First-principles data

Ti2S2SeTe [P3m1, no. 156] / PBEsol+DMFT / calculated band gap 0.00 eV
mercury(II) telluride [P3221, no. 154], +2.4% shear deformation between [11-20] and [0001] / TASK / calculated band gap 1.33 eV [experiment: unstrained HgTe (phase not stated): band gap = 0.0 eV (zero-gap material)]